DFT results

Sr3NiZn3 (C2/m, no. 12)
functional: r2SCAN meta-GGA
nearest neighbours (Ni–Zn): 2.46 Å
nearest neighbours (Zn–Zn): 2.70 Å
nearest neighbours (Sr–Zn): 3.13 Å

SrLa2Ga2 (P4/mbm, no. 127)
functional: r2SCAN meta-GGA
nearest neighbours (Ga–Ga): 2.65 Å
nearest neighbours (La–Ga): 3.28 Å
nearest neighbours (Sr–Ga): 3.33 Å